rev-vdW-DF2//r2SCAN+rVV10 gives the reaction Cd* + 2 F* + 2 H(Me2amd)(g) → Cd vacancy + Cd(Me2amd)2(g) + 2 HF(g) (Me2amd = N,N'-dimethylacetamidinate) at a top Cd atom (originally bonded to 7 F) on CdF2(111) (1.50 nm² cell) (remark: r2SCAN+rVV10 missed its lab check on which materials etch) an overall reaction energy per removed atom of 3.75 eV.
RPBE//rev-vdW-DF2 gives SiH2F2 adsorbed on Si/Ti-terminated Ti5Si3(0001) (remark: the same calculation in rev-vdW-DF2 missed its lab check; the program warned about an electronic state) an adsorption energy (negative values indicate binding) of -1.56 eV and a ΔEf (vs. HF(g), SiH4(g), H2(g)) of -3.77 eV.
r²SCAN gives a Ga atom (bonded to 4 O; 3.72 Å from the defect) at an O vacancy holding two H (charge 0; as two H on metals; the missing O was bonded to 2 In and 1 Ga; nearest metals Ga at 1.7 Å, In at 2.2 Å, In at 2.2 Å, In at 3.6 Å and Ga at 3.7 Å) in amorphous In-Ga oxide (In:Ga = 1:1) (remark: not checked against measurements; a learned potential made the glass; with the core hole its sign may differ) a Ga 1s binding energy shift without final-state effects, relative to the Ga average in the defect-free film of -0.07 eV and a ΔEB(Ga 1s, initial state) with respect to the same site in the defect-free cell of 0.01 eV.
BEEF-vdW on rev-vdW-DF2 geometries predicts that an ordered monolayer of the silanetriol C10H7F17O3Si (O-H* + R-Si(OH)3 → O-Si(OH)2R* + H2O, R = 1H,1H,2H,2H-perfluorodecyl) on hydroxylated monoclinic HfO2(001), with 7.6 bridging OH per nm² (2.53 molecules per nm², 2 per cell) (remark: not checked against measurements; the silanes aren't cross-linked) has a grafting energy per molecule from the vapour onto the ungrafted surface (favourable when negative) of -1.37 eV.
r²SCAN gives an O atom (bonded to 2 In and 2 Zn; 3.73 Å from the defect) at interstitial H (charge -1; as a hydroxyl; nearest metals Zn at 2.5 Å, Zn at 2.5 Å, Zn at 2.6 Å, Zn at 2.7 Å and In at 2.9 Å) in amorphous In-Zn-O with In:Zn = 1:5 (remark: such values missed their lab check; a learned potential made the glass; it may ionize in a larger cell; metals trap two of the electrons, and in HSE06 such forms are almost never as stable as charge +1; includes a lasting rearrangement of the glass) an oxygen-17 quadrupolar coupling C_Q of 2.12 MHz and a η (EFG) of 0.37.
GGA-PBEsol predicts that the band of the C-C stretch of CH bonded to two C (mixed with the bend of CH bonded to two C; the 2nd highest in wavenumber of 3 such; one mode per cell) at the reacting site after the step O-H* + SiPh(OMe)3 → O-SiPh(OMe)2* + MeOH on (0001)-oriented α-Al2O3 with a hydroxylated surface (15.3 bridging OH sites/nm²) (slab model with a cell area of 1.4 nm²) (remark: such values missed their lab check in r2SCAN+rVV10; the product may have lower forms) has a harmonic vibrational frequency of 1287 cm^-1.
PBEsol on r2SCAN+rVV10 geometries predicts that rock-salt SrO with 1 Mg for Sr in 16 formula units (stress-free, space group R3m, pseudocubic axes a ≤ b ≤ c) (remark: not checked against measurements) has a mean O Born charge Z* parallel to a of -2.42 e, a mean oxygen dynamical effective charge along the b axis of -2.42 e and a mean Born effective charge Z*cc of O of -2.42 e.
r2SCAN+rVV10//rev-vdW-DF2 gives the dissociation of adsorbed RuH2(PF3)4 into adsorbed RuH2(PF3)3 and PF3 on the Al-terminated RuAl(100) surface precovered with 14.9 aluminum atoms per nm² (periodic surface cell of 1.61 square nanometres) (remark: the same calculation in rev-vdW-DF2 missed its lab check on clean surfaces' barriers; the layer is metastable) a barrier height from the adsorbed reactant to the transition state of 0.71 eV and a transition-state energy referenced to the vapour-phase reactant of 0.04 eV.
HISS gives the point defect As_Ga in β-Ga2O3 (space group C2/m) (Ga site with 6 O ligands, mean bond length 2.00 Å, net spin moment 1 μB when the charge is +1 and 0 μB when it is 0, metastable geometry at charge +1) (remark: one charge is never the lowest (negative U); the host also self-traps holes; such barriers missed their lab check, and real ones can be far lower) a classical hole-capture energy barrier from the crossing of the configuration-coordinate curves, initial charge 0 of 0.77 eV and a non-radiative hole-capture barrier by Marcus theory, starting from charge state 0 of 0.48 eV.
r²SCAN gives an H atom (neighbours In at 1.80 Å (which has 5 O), In at 2.25 Å (5 O), In at 2.35 Å (5 O); nearest O at 2.28 and 2.45 Å) at an O vacancy with one H 3.4 Å away (charge -1; as H on metal; the missing O was bonded to 3 In and 1 Ga; the metals nearest to the vacant site are Ga at 1.5 Å, Zn at 1.9 Å, Ga at 2.2 Å, Zn at 3.2 Å and Ga at 3.3 Å) in a-InGaZnO4 (remark: such values missed their lab check, which had only other elements; a learned potential made the glass; metals trap two of the electrons, and in HSE06 such forms are almost never as stable as charge +1) a ²H quadrupole coupling C_Q (eQV_zz/h) of 0.041 MHz and a η (EFG) of 0.13.
r2SCAN+rVV10 predicts that the etch step (*N)(*O)2Si(NH2) + HF(g) → (*N)(*O)2SiF + NH3(g) (HF replacing NH2, with a neighbouring group of the surface as the proton's relay) on amorphous Si2N2O with 1.7 × 10¹⁴ NH2/cm², 3.4 × 10¹⁴ OH/cm² and 3.4 × 10¹⁴ NH/cm² (Si site with initial bond lengths Si-O 1.63, 1.64 Å and Si-N 1.71, 1.72 Å, breaking the 1.71 Å bond, 1.18 nm² cell) (remark: not checked against measurements; one patch of a glass that a learned potential made; one site of one small amorphous model; the surface is metastable, as it has a lower form) has an adsorption energy E_ads before reaction (negative = exothermic) of -0.99 eV.
r2SCAN+rVV10 gives Li and Zr co-doped wurtzite GaN (8.33% and 16.7% of cation sites, respectively) (zero pressure, one Ga36Zr8Li4N48 SQS) (remark: this method missed its lab check) an ε∞ (E ⊥ c) of 5.85 and an extraordinary component of the high-frequency dielectric tensor, E ∥ c of 6.00.